First-principles data

TaNb$_5$Mo$_6$ [Immm] was studied in r2SCAN, where its absorption cross section per particle volume (C$_{abs}$/V) for a small sphere immersed in water, 400 to 700 nm equals 12 μm²/μm³ and its absorption cross section per particle volume (C$_{abs}$/V) for a small sphere immersed in water, 700 to 1350 nm equals 3.8 μm²/μm³.

Within r²SCAN+rVV10, Sn6As2Te3Se [C2/m] is found to have an electronic density of states N(E$_F$) with SO coupling of 0.43 per eV per atom.